First-principles data

When K₃YbAt₆ (C2) is calculated with r²SCAN+rVV10, the spin polarisation of current is 47 %.
We ran DFT-r2SCAN on La2O2(CN2) (P-3m1) and found that its gap slope with pressure is 41.6 meV/GPa, its calculated gap slope with log volume is -4.36 eV and its hydrostatic bulk modulus is 105 GPa.
We ran r²SCAN shifted to the HSE06 gap on Cs₂SnF₄ (Cmcm) and found that its refractive index at 589 nm (along a) is 1.60, its refractive index at 589 nm (along b) is 1.59 and its refractive index at 589 nm (along c) is 2.11.
We ran r²SCAN+rVV10 on Cs₂AsBr₅ (I4mm) and found that its distance to the next valence band is 0.63 eV.
We ran r²SCAN+rVV10 shifted to the HSE06 gap on BiMnIn2S6 (P21/m) and found that its refractive index at 589 nm (at 20° from a) is 2.83, its refractive index at 589 nm (at 38° from c) is 2.96 and its refractive index at 589 nm (at 18° from b) is 3.14.
We ran DFT-r2SCAN on TiNbAu₄ (P4/mmm) and found that its mean Bader basin volume (Ti) is 10.3 Å³, its mean Bader basin volume (Nb) is 14.1 Å³ and its mean Bader basin volume (Au) is 19.9 Å³.
We ran DFT-r2SCAN on Li₄RhIrO₆ (C2) and found that its volume is 9.0 Å³ per atom.
When MgSnF₄ (C2) is calculated with r²SCAN+rVV10 shifted to the HSE06 gap, the onset of direct absorption at 1 per μm is 4.49 eV, the calculated onset above band gap is 0.04 eV, the onset of direct absorption at 10 per μm is 4.54 eV, the direct absorption at 589 nm is 0.00 per μm and the efficiency of an ideal solar cell 0.5 μm thick by direct absorption is 0.0 %.
When C20H24Cl6Sn2 (P-1) is calculated with r²SCAN+rVV10, the mean Bader charge (Sn) is 1.86 e, the mean Bader charge (C) is -0.06 e, the mean Bader charge (H) is 0.04 e and the mean Bader charge (Cl) is -0.57 e.
When HfZrZn₂ (P4/mmm) is calculated with DFT-r2SCAN, the permittivity at 633 nm (ε1) is 7.6 and the permittivity at 633 nm (ε2) is 27.
We ran DFT-r2SCAN on SrCaRh₂N₂ (P-4m2) and found that its states at the Fermi level per eV per atom of its element (Sr 4d) is 0.19, its states at the Fermi level per eV per atom of its element (Ca 3d) is 0.16, its states at the Fermi level per eV per atom of its element (Rh 4d) is 0.60 and its states at the Fermi level per eV per atom of its element (N 2p) is 0.28.
When NaCa₂ReO₆ (P2₁/c) is calculated with DFT-r2SCAN, the formation energy is -2.52 eV per atom.
We ran r²SCAN+rVV10 on RbSbH₂Br₈ (P-1) and found that its quadrupole coupling size (Sb) is 35.7 MHz, its highest NQR line (Sb) is 10.2 MHz, its field gradient Vzz (H) is 1.63 ×10²¹ V/m², its field gradient's asymmetry (H) is 0.02, its quadrupole coupling size (H) is 0.113 MHz and its highest NQR line (H) is 0.085 MHz.
When NaTbGeO₄ (Pnma) is calculated with DFT-r2SCAN, the elastic constant (C44) is 43.0 GPa, the elastic constant (C55) is 50.4 GPa and the elastic constant (C66) is 48.3 GPa.
We ran DFT-r2SCAN on SrAgSF (P4/nmm) and found that its gap slope with pressure is 37.8 meV/GPa, its calculated gap slope with log volume is -2.42 eV, its calculated least direct gap slope with log volume is -2.42 eV and its hydrostatic bulk modulus is 64.1 GPa.
When TlCo₃O₆ (C2/m) is calculated with r²SCAN+U, the electrons per atom (filled shells, O 2p) is 4.9 and the band centre from the valence band top (filled shells, O 2p) is -3.28 eV.
We ran r²SCAN+U on CuHBS₃O₁₂ (P-1) and found that its field gradient Vzz (H) is 2.33 ×10²¹ V/m², its field gradient's asymmetry (H) is 0.19, its quadrupole coupling size (H) is 0.161 MHz, its highest NQR line (H) is 0.128 MHz, its field gradient Vzz (B) is 0.31 ×10²¹ V/m² and its field gradient's asymmetry (B) is 0.58.
When BiP (C2/m) is calculated with r²SCAN+rVV10, the calculated band gap with spin-orbit coupling is 0.00 eV.
We ran r²SCAN+rVV10 shifted to the HSE06 gap on K₃Ca₂PaSe₆ (C2/m) and found that its onset of direct absorption at 1 per μm is 3.11 eV, its calculated onset above band gap is 0.02 eV, its onset of direct absorption at 10 per μm is 3.38 eV, its direct absorption at 589 nm is 0.00 per μm and its efficiency of an ideal solar cell 0.5 μm thick by direct absorption is 3.0 %.
When ZrAl2Ge2 (Cmcm) is calculated with DFT-r2SCAN, the formation energy is -0.31 eV per atom.
When PrNi (Cmcm) is calculated with DFT-r2SCAN, the shear modulus is 15.9 GPa, the Young's modulus is 43.8 GPa, the Poisson ratio is 0.38, the density is 7.44 g/cm³, the hydrostatic bulk modulus is 60.3 GPa and the universal anisotropy index is 1.3.
When Ca₄CrCo₂C₅ (C2/m) is calculated with DFT-r2SCAN, the formation energy is -0.09 eV per atom.
When HfZr₆Rh₂ (C2/m) is calculated with DFT-r2SCAN, the unscreened plasma energy of free electrons is 3.36 eV, the least unscreened plasma energy over polarisations is 2.73 eV, the lowest plasmon is 16.89 eV, the plasmonic quality −ε1/ε2 at 633 nm is 0.17, the sunlight absorbed by an opaque piece is 37 % and the daylight through a 10 nm film is 20 %.
When CaBi2O5 (Cmcm) is calculated with DFT-HSE06, the calculated band gap is 0.00 eV.